Calculations on MoAl₅ intermetallic in P6₃22, hexagonal with EAM (force field) yield a total-energy difference E − E_P321 of 0.00 meV atom⁻¹.